Simulation summary

formula; space group; theory; result
Ag₃PdF₇; Cm; r²SCAN; "rms displacement along one axis at 0 K (Ag) 0.049 Å; rms displacement along one axis at 0 K (Pd) 0.037 Å; rms displacement along one axis at 0 K (F) 0.072 Å"
AsTeCl; P3m1; r2SCAN+rVV10; "rms displacement along one axis at 0 K (As) 0.046 Å; rms displacement along one axis at 0 K (Te) 0.040 Å; rms displacement along one axis at 0 K (Cl) 0.065 Å"
Tl₂CdSnS₄; I4̄2m; r2SCAN+rVV10; "rms displacement along one axis at 0 K (Tl) 0.050 Å; rms displacement along one axis at 0 K (Cd) 0.050 Å; rms displacement along one axis at 0 K (Sn) 0.041 Å; rms displacement along one axis at 0 K (S) 0.058 Å"
Mg₂Si₂As₃P; C2; r²SCAN; "rms displacement along one axis at 0 K (Mg) 0.060 Å; rms displacement along one axis at 0 K (Si) 0.049 Å; rms displacement along one axis at 0 K (As) 0.043 Å; rms displacement along one axis at 0 K (P) 0.050 Å"
CuGaTeS; I2₁2₁2₁; r²SCAN; "rms displacement along one axis at 0 K (Cu) 0.053 Å; rms displacement along one axis at 0 K (Ga) 0.044 Å; rms displacement along one axis at 0 K (Te) 0.038 Å; rms displacement along one axis at 0 K (S) 0.051 Å"
BaAl₂GeS₆; P1; r²SCAN; "rms displacement along one axis at 0 K (Ba) 0.050 Å; rms displacement along one axis at 0 K (Al) 0.052 Å; rms displacement along one axis at 0 K (Ge) 0.042 Å; rms displacement along one axis at 0 K (S) 0.055 Å"
In₅GaS₈; I4̄; r²SCAN; "rms displacement along one axis at 0 K (In) 0.045 Å; rms displacement along one axis at 0 K (Ga) 0.048 Å; rms displacement along one axis at 0 K (S) 0.058 Å"
CuF3; P6322; r²SCAN; "rms displacement along one axis at 0 K (Cu) 0.036 Å; rms displacement along one axis at 0 K (F) 0.058 Å"
CuAuF₆; P2₁/c; r²SCAN; "rms displacement along one axis at 0 K (Cu) 0.038 Å; rms displacement along one axis at 0 K (Au) 0.030 Å; rms displacement along one axis at 0 K (F) 0.066 Å"
Ni₂FeRhO₆; R3; r2SCAN+U; "rms displacement along one axis at 0 K (Ni) 0.037 Å; rms displacement along one axis at 0 K (Fe) 0.039 Å; rms displacement along one axis at 0 K (Rh) 0.029 Å; rms displacement along one axis at 0 K (O) 0.053 Å"
Pr₃AsS₅Cl₂; Cc; r²SCAN; "rms displacement along one axis at 0 K (Pr) 0.037 Å; rms displacement along one axis at 0 K (As) 0.043 Å; rms displacement along one axis at 0 K (S) 0.052 Å; rms displacement along one axis at 0 K (Cl) 0.063 Å"
Bi₃(TeO₆)(BO₃); P6₃; r²SCAN; "rms displacement along one axis at 0 K (Bi) 0.032 Å; rms displacement along one axis at 0 K (B) 0.054 Å; rms displacement along one axis at 0 K (Te) 0.030 Å; rms displacement along one axis at 0 K (O) 0.060 Å"